First-principles data

r2SCAN+D3(BJ) run on NbMoSe₄ (space group Cm, no. 8) finished: formation energy per atom = -0.9 eV/atom
PBE run on MnSbS2Br (space group C2/m) (remark: doubtful: it includes the strain energy of another functional's geometry) finished: formation energy per atom = -0.6 eV/atom
PBEsol run on TaNbCN (space group P3m1), neutral C-on-N antisite, 36-atom cell, from the pure elements finished: ΔEf = 1.5 eV
PET-OMat-S (machine-learned potential) run on YCuZnP2 (space group P3m1), Sr substituting for Y, 1 in 6 finished: substitution energy E_sub = 1.2 eV